First-principles data

AgZnInSe3 in Cm, (010) surface, 8.3 Å thick film / optB88-vdW / ionization energy 5.75 eV